Compound & Case & Method & Remark & Result \\
\hline
amorphous Ga-Zn-O with Ga:Zn = 1:2 & Zn atom (bonded to 4 O; 3.44 Å from the defect) at an O vacancy holding one H (charge +1; as H on metal; the missing O was bonded to 4 Zn; nearest metals Zn at 1.7 Å, Zn at 1.9 Å, Zn at 2.1 Å, Zn at 2.4 Å and Zn at 3.4 Å) & DFT-r2SCAN & such values missed their lab check; a learned potential made the glass & C_Q(⁶⁷Zn) 31.9 MHz; quadrupolar asymmetry parameter ηQ 0.44 \\
amorphous In-Zn oxide (In:Zn = 1:3) & Zn atom (bonded to 4 O; 3.52 Å from the defect) at interstitial H (charge -1; as H on metal; nearest metals Zn at 1.6 Å, Zn at 1.7 Å, In at 3.0 Å, Zn at 3.0 Å and In at 3.1 Å) & HSE06 on r2SCAN geometries & such values missed their lab check; a learned potential made the glass; the structure isn't a minimum in HSE06; usually not the lowest form at this charge; the sign means little, as η is near 1 & C_Q(⁶⁷Zn) -26.6 MHz \\
amorphous Ga-Zn-O with Ga:Zn = 1:5 & Zn atom (bonded to 4 O at 1.90 to 2.16 Å), quenched structure 6, no defects & DFT-r2SCAN & such values missed their lab check; a learned potential made the glass & C_Q(⁶⁷Zn) -19.4 MHz; quadrupolar asymmetry parameter ηQ 0.66 \\
a-InGaZnO (In:Ga:Zn = 1:1:4) & Zn atom (neighbours O at 1.88, 2.08 and 2.11 Å; H at 1.63 Å; nearest metal Ga at 2.66 Å; 1.35 Å from the defect) at an O vacancy holding one H (charge -1; as H on metal; the missing O was bonded to 2 Ga and 2 Zn; nearest metals Zn at 1.3 Å, Ga at 1.9 Å, Ga at 2.4 Å, Zn at 2.5 Å and Zn at 2.9 Å) & HSE06 on r2SCAN geometries & such values missed their lab check; a learned potential made the glass; metals trap two of the electrons, and in HSE06 such forms are almost never as stable as charge +1 & C_Q(⁶⁷Zn) -34.9 MHz; quadrupolar asymmetry parameter ηQ 0.33 \\
a-InGaZnO (In:Ga:Zn = 1:3:6) & Zn atom (bonded to 4 O at 1.93 to 2.09 Å), quenched structure 5, no defects & HSE06 on r2SCAN geometries & such values missed their lab check; a learned potential made the glass & C_Q(⁶⁷Zn) 14.2 MHz \\
amorphous InGaZnO4 cooled from the melt at 3 K/ps & Zn atom (bonded to 5 O; 3.18 Å from the defect) at an O vacancy (charge +2; the missing O was bonded to 2 In and 1 Ga; nearest metals Ga at 2.3 Å, In at 2.5 Å, Zn at 2.6 Å, In at 2.9 Å and Zn at 3.2 Å) & HSE06 on r2SCAN geometries & such values missed their lab check; a learned potential made the glass; includes a lasting rearrangement of the glass & C_Q(⁶⁷Zn) 21.3 MHz \\
amorphous In-Zn oxide (In:Zn = 2:1) & Zn atom (bonded to 3 O; 3.98 Å from the defect) at interstitial H (charge -1; as H on metal; nearest metals In at 1.7 Å, Zn at 1.8 Å, In at 2.1 Å, In at 3.3 Å and In at 3.4 Å) & HSE06 on r2SCAN geometries & such values missed their lab check; a learned potential made the glass; usually not the lowest form at this charge & C_Q(⁶⁷Zn) 51.4 MHz \\
amorphous Ga-Zn-O with Ga:Zn = 2:1 & Zn atom (bonded to 5 O; 3.65 Å from the defect) at an O vacancy (charge +2; the missing O was bonded to 2 Ga and 1 Zn; nearest metals Ga at 2.0 Å, Ga at 2.3 Å, Zn at 2.5 Å, Ga at 3.1 Å and Ga at 3.4 Å) & HSE06 on r2SCAN geometries & such values missed their lab check; a learned potential made the glass; includes a lasting rearrangement of the glass; the sign means little, as η is near 1 & C_Q(⁶⁷Zn) -23.6 MHz \\
amorphous In-Zn-O with In:Zn = 1:5 & Zn atom (bonded to 4 O; to 5 O without the defect; 3.73 Å from the defect) at interstitial H (charge -1; as H on metal; nearest metals Zn at 1.6 Å, Zn at 1.6 Å, Zn at 2.6 Å, Zn at 2.7 Å and Zn at 2.9 Å) & HSE06 on r2SCAN geometries & such values missed their lab check; a learned potential made the glass; the structure isn't a minimum in HSE06; usually not the lowest form at this charge; includes a lasting rearrangement of the glass & C_Q(⁶⁷Zn) -20.9 MHz \\
amorphous In-Zn-O with In:Zn = 1:2 & Zn atom (bonded to 4 O at 1.96 to 1.99 Å), quenched structure 4, no defects & DFT-r2SCAN & such values missed their lab check; a learned potential made the glass & C_Q(⁶⁷Zn) -10.2 MHz; quadrupolar asymmetry parameter ηQ 0.87 \\
amorphous Ga-Zn oxide (Ga:Zn = 5:1) & Zn atom (bonded to 5 O at 2.01 to 2.38 Å), defect-free, quenched sample 6 & HSE06 on r2SCAN geometries & such values missed their lab check; a learned potential made the glass & C_Q(⁶⁷Zn) 18.9 MHz \\
amorphous In-Ga-Zn oxide (In:Ga:Zn = 1:2:1) & Zn atom (bonded to 4 O; 3.69 Å from the defect) at interstitial H (charge -1; as H on metal; nearest metals Ga at 1.6 Å, Ga at 2.7 Å, Ga at 2.9 Å, Zn at 3.2 Å and Zn at 3.4 Å) & HSE06 on r2SCAN geometries & such values missed their lab check; a learned potential made the glass; usually not the lowest form at this charge & C_Q(⁶⁷Zn) 12.1 MHz \\
a-InGaZnO (In:Ga:Zn = 5:1:6) & Zn atom (bonded to 6 O at 2.01 to 2.44 Å), quenched structure 7, no defects & HSE06 on r2SCAN geometries & such values missed their lab check; a learned potential made the glass & C_Q(⁶⁷Zn) -22.0 MHz \\
amorphous In-Zn-O with In:Zn = 1:1 & Zn atom (bonded to 4 O; 3.64 Å from the defect) at an O vacancy holding one H (charge -1; as H on metal; the missing O was bonded to 1 In and 2 Zn; nearest metals Zn at 1.7 Å, Zn at 1.9 Å, In at 2.1 Å, Zn at 3.3 Å and Zn at 3.5 Å) & DFT-r2SCAN & such values missed their lab check; a learned potential made the glass; it may ionize in a larger cell; metals trap two of the electrons, and in HSE06 such forms are almost never as stable as charge +1; the sign means little, as η is near 1 & C_Q(⁶⁷Zn) -20.3 MHz; quadrupolar asymmetry parameter ηQ 0.94 \\
a-InGaZnO (In:Ga:Zn = 1:1:2) & Zn atom (bonded to 4 O; 3.60 Å from the defect) at interstitial H (charge +1; as a hydroxyl; nearest metals Zn at 2.4 Å, Zn at 2.6 Å, Ga at 2.6 Å, In at 2.8 Å and Ga at 2.8 Å) & HSE06 on r2SCAN geometries & such values missed their lab check; a learned potential made the glass & C_Q(⁶⁷Zn) 23.4 MHz \\
amorphous Ga-Zn-O with Ga:Zn = 1:1 & Zn atom (bonded to 4 O; 3.16 Å from the defect) at interstitial H (charge -1; as H on metal; nearest metals Zn at 1.7 Å, Zn at 1.7 Å, Zn at 3.2 Å, Ga at 3.3 Å and Ga at 3.3 Å) & HSE06 on r2SCAN geometries & such values missed their lab check; a learned potential made the glass; usually not the lowest form at this charge & C_Q(⁶⁷Zn) 16.6 MHz \\